Task: estimate the HISS result for the tetragonal Ca2Pd3 (100) surface (space group P4/mbm) (10.5 Å slab).
Answer: density of states within about 0.2 eV of the Fermi level 0.269 states/eV per atom